formula, symmetry, functional, result
Al11O15N, "P1, No. 1", r2SCAN, Bader partial charge averaged over Al sites 2.58 e; Bader partial charge averaged over O sites -1.73 e; Bader partial charge averaged over N sites -2.43 e
Sr3Mg2P4, "C2/m, No. 12", r2SCAN, single-crystal elastic constant C44 35.2 GPa; single-crystal elastic constant C55 34.9 GPa; single-crystal elastic constant C66 32.7 GPa; single-crystal elastic constant C15 0.5 GPa; single-crystal elastic constant C25 -6.7 GPa; single-crystal elastic constant C35 10.5 GPa